When CuYLaS4 (space group #107) (at 20 GPa) is calculated with DFT-PBEsol, the N(E) within ~0.2 eV of EF is 0.185 states/eV per atom. We ran DFT-r2SCAN on MoWN2 (space group #156) (biaxially strained by +2% in the (0001) plane, cell otherwise fixed) and found that its N(E) within ~0.4 eV of EF is 0.376 states/eV per atom. We ran DFT-HSE06 on Cu2SiO4 (space group #121) (remark: not the ground state) and found that its computed band gap Eg is 2.77 eV. We ran PBEsol+D3(BJ) on wurtzite cadmium telluride and found that its Hill shear modulus is 11.66 GPa, its Hill-averaged Young's modulus is 32.25 GPa, its C11 is 62.45 GPa, its C12 is 41.52 GPa and its C13 is 33.64 GPa. In the lab, CdTe (F-43m) shows a shear modulus of 14.2 GPa. In the lab, CdTe (zincblende, F-43m) shows a Young's modulus of 37 GPa. When AlBiPAs (space group #156) is calculated with PBE+D3(BJ) (remark: without LO-TO splitting), the highest Γ-point phonon frequency is 446 1/cm. When ZrGeO4 (space group P21) is calculated with SevenNet-0 (machine-learned potential) (remark: doubtful: it relaxed to a cell whose proportions differ from the given one's by over 8%), the bulk modulus is 184 GPa. When ZrGeO4 (I41/a) is measured, the bulk modulus is 238 GPa. When ScGe2SbS5 (space group #156) is calculated with DFT (LDA), the cell volume per atom is 20.4 Å³ per atom. We ran AM05 on Cu3Ni4Co3 (space group #156) (biaxial ε∥ = +2%, (0001) plane) and found that its N(E) within ~0.2 eV of EF is 0.988 states/eV per atom, its spin polarisation in the vicinity of the Fermi level is -57.68 % and its highest spin moment of any atom is 1.757 Bohr magnetons. When B6P (boron subphosphide) (space group #166) (at 1.5 GPa) is calculated with DFT (LDA), the computed band gap Eg is 2.43 eV. Measurements on B6P (boron carbide type, R-3m) at ambient pressure find a band gap of 3.3 eV (300 K, indirect, E perpendicular to c, optical absorption). We ran PET-OMat-S (machine-learned potential) on Ga2AlN3 (space group R3) (-1.2% biaxial strain in the (0001) plane) and found that its cell volume per atom is 11.2 Å³ per atom. We ran DFT-PBE on TaBi2KO6 (space group #99) and found that its cell volume per atom is 15.3 Å³ per atom. We ran DFT (LDA) on Mg3SeTe2 (space group P3m1) (-0.5% biaxial strain in the (0001) plane) and found that its cell volume per atom is 30.4 Å³ per atom. We ran DFT-PBEsol on Rb2SbBr6 (space group Fm-3m) (-3% biaxial strain in the (001) plane, other dimensions held) and found that its mean NN distance is 2.879 angstrom, its smallest first-neighbour distance of antimony is 2.657 angstrom and its first-shell Sb bond distance (max.) is 2.673 angstrom. When Al3PAs2 (space group #156) (lattice parameters set to Ga3PAs2 values) is calculated with PET-OMAD-S (machine-learned potential), the C44 is 33.18 GPa, the polycrystalline Poisson's ratio ν (Hill average) is 0.286, the polycrystalline longitudinal sound velocity is 6.173 km s⁻¹, the transverse acoustic velocity vT in polycrystalline form is 3.377 km s⁻¹ and the Debye temperature ΘD from the average sound velocity is 401.3 K. We ran DFT-PBE on MnCo2Fe3 (space group #123) (biaxial ε∥ = -3%, (001) plane) and found that its N(E) within ~0.2 eV of EF is 0.965 states/eV per atom, its spin polarisation in the vicinity of the Fermi level is -5.71 %, its highest spin moment of any atom is 2.706 Bohr magnetons and its average in-plane stress (tensile positive) is -6.093 GPa. We ran DFT-r2SCAN on FeCo (space group #166) (at 7.5 GPa) (remark: doubtful: it includes the strain energy of another functional's geometry) and found that its ΔH relative to the CsCl structure type is 247.2 meV atom⁻¹. We ran DFT-PBEsol on SiZrCN (space group #123) and found that its cell volume per atom is 11.0 Å³ per atom. We ran rev-vdW-DF2 on CrPF (space group #187) (lattice parameters set to WPF values) and found that its net magnetic moment μ is 0.33 μ_B/atom. We ran RPBE on zinc-blende ZnS (remark: doubtful: it includes the strain energy of another functional's geometry) and found that its formation energy from the elements is -0.75 eV atom⁻¹. In experiments on it, the formation enthalpy is -203 kJ/mol (zinc blende, 298 K). We ran PBE0@PBE on LuCs3Br6 (space group #225) and found that its computed smallest direct gap is 5.966 eV. We ran DFT-HSE06 on InCu2ScO4 (space group #164) (biaxially strained by +3% in the (0001) plane, cell otherwise fixed) and found that its computed smallest direct gap is 2.787 eV. We ran WC on Co2RhIr (space group #8) (under uniaxial strain of -1% in the [010] direction) and found that its N(E) within ~0.2 eV of EF is 1.439 states/eV per atom, its mean carrier speed at the Fermi energy is 3.086 10⁵ m/s, its spin polarisation in the vicinity of the Fermi level is -2.11 % and its highest spin moment of any atom is 1.137 Bohr magnetons. We ran DFT-PBEsol on Ga2YN3 (space group #71) and found that its Hill shear modulus is 79.72 GPa, its Hill-averaged Young's modulus is 209.8 GPa, its polycrystalline Poisson's ratio ν (Hill average) is 0.316, its polycrystalline longitudinal sound velocity is 6.655 km s⁻¹ and its transverse acoustic velocity vT in polycrystalline form is 3.454 km s⁻¹. We ran DFT-r2SCAN on CrNbN2 (space group #187) and found that its net magnetic moment μ is 0.23 μ_B/atom.